- Y2IrGe, (010) film, about 8 Å thick (on the ordered crystal's own axes): MVS work function 3.54 eV